DFT results

Hg6SeTe5 [P2], Cd substituting for Hg (site 3 of 4), 1 in 12 | r²SCAN | cell length a: 7.993 Å | b-axis lattice constant: 4.628 Å | length of lattice vector c: 10.31 Å | average of the 2 shortest interatomic distances from the doping site: 2.708 Å | ΔV/V (per-atom volumes): -1.196 %
In2B5N7 [Cm], silicon incorporated on the boron sublattice (Si_B) (site 4 of 5), 1 in every 15 substituted | r²SCAN | cell length a: 14.36 Å | b-axis lattice constant: 2.701 Å | length of lattice vector c: 6.695 Å | average of the 4 shortest interatomic distances from the doping site: 1.749 Å | ΔV/V (per-atom volumes): 3.946 %
Hf3S4SeTe [Cm] | HSE06+D3 | cell length a: 19.14 Å | b-axis lattice constant: 3.692 Å | length of lattice vector c: 6.339 Å | mass density: 6.451 g/cc | mean nearest-neighbour (NN) spacing: 2.573 Å | lattice angle β of the conventional cell: 90.27 deg
AlInP2 [Pm], carbon incorporated on the phosphorus sublattice (C_P) (site 1 of 6), 1 in every 12 substituted | r²SCAN | cell length a: 6.908 Å | b-axis lattice constant: 3.927 Å | length of lattice vector c: 9.786 Å | average of the 4 shortest interatomic distances from the doping site: 2.172 Å | ΔV/V (per-atom volumes): -3.608 %
MoWS3Se [C2/m] | r²SCAN+D3(BJ) | cell length a: 25.77 Å | b-axis lattice constant: 3.199 Å | length of lattice vector c: 5.541 Å | mass density: 6.763 g/cc | mean nearest-neighbour (NN) spacing: 2.421 Å | lattice angle β of the conventional cell: 102.0 deg
Nb4Ta4AsP7 [Cm], zirconium incorporated on the tantalum sublattice (Zr_Ta) (site 2 of 4), 1 in every 8 substituted | r²SCAN | cell length a: 15.30 Å | b-axis lattice constant: 3.357 Å | length of lattice vector c: 12.01 Å | average of the 6 shortest interatomic distances from the doping site: 2.605 Å | ΔV/V (per-atom volumes): 1.109 %
Ni2Pd [P-3m1] | r²SCAN | cell length a: 2.612 Å | length of lattice vector c: 12.46 Å | mass density: 10.09 g/cc | mean nearest-neighbour (NN) spacing: 2.499 Å | separation of the closest pair of atoms: 2.445 Å
Al3In2Sc3N8 [P2/m], silicon incorporated on the aluminum sublattice (Si_Al) (site 1 of 2), 1 in every 6 substituted | r²SCAN | cell length a: 5.356 Å | b-axis lattice constant: 6.222 Å | length of lattice vector c: 5.332 Å | average of the 6 shortest interatomic distances from the doping site: 2.003 Å | ΔV/V (per-atom volumes): -0.636 %
Zn3BeO4 [Pmn21], silver incorporated on the zinc sublattice (Ag_Zn) (site 1 of 2), 1 in every 12 substituted | r²SCAN | cell length a: 6.298 Å | b-axis lattice constant: 5.299 Å | length of lattice vector c: 5.028 Å | average of the 4 shortest interatomic distances from the doping site: 2.206 Å | ΔV/V (per-atom volumes): 1.580 %
Ga3Hf12SiC8 [P31m], two dopants in close proximity | r²SCAN | cell length a: 5.779 Å | length of lattice vector c: 24.71 Å | shortest Si···Si pair distance d_min: 3.337 Å
AgInSnTe4 [I-4], S substituting for Te, 1 in 20 | r²SCAN | cell length a: 6.293 Å | length of lattice vector c: 12.29 Å | average of the 3 shortest interatomic distances from the doping site: 2.528 Å | ΔV/V (per-atom volumes): -1.309 %
W3MoS5Te3 [P3m1], Sb substituting for W (site 1 of 3), 1 in 9 | r²SCAN+rVV10 | cell length a: 3.309 Å | length of lattice vector c: 26.65 Å | average of the 6 shortest interatomic distances from the doping site: 2.811 Å | ΔV/V (per-atom volumes): 2.159 %
Ga2AuLa [C2/m] | r²SCAN | cell length a: 7.533 Å | b-axis lattice constant: 4.352 Å | length of lattice vector c: 5.969 Å | mass density: 8.895 g/cc | mean nearest-neighbour (NN) spacing: 2.765 Å | mean Ga–neighbor distance (10 nearest neighbors): 2.979 Å
Zn3AgBa2Sb4 [C222], germanium incorporated on the antimony sublattice (Ge_Sb) (site 1 of 3), 1 in every 12 substituted | r²SCAN | cell length a: 7.035 Å | b-axis lattice constant: 7.078 Å | length of lattice vector c: 10.56 Å | average of the 4 shortest interatomic distances from the doping site: 2.601 Å | ΔV/V (per-atom volumes): -1.456 %
hafnia (HfO2) [Pca21], lead incorporated on the hafnium sublattice (Pb_Hf), doped with 12.5% lead | r²SCAN | cell length a: 5.283 Å | b-axis lattice constant: 5.054 Å | length of lattice vector c: 5.093 Å | average of the 7 shortest interatomic distances from the doping site: 2.225 Å | ΔV/V (per-atom volumes): 1.834 %
InBi2S4I [C2/m], antimony incorporated on the sulfur sublattice (Sb_S) (next to 1 Bi and 2 In), 1 in every 24 substituted | r²SCAN | cell length a: 12.93 Å | b-axis lattice constant: 3.979 Å | length of lattice vector c: 9.713 Å | average of the 3 shortest interatomic distances from the doping site: 2.970 Å | ΔV/V (per-atom volumes): 0.679 %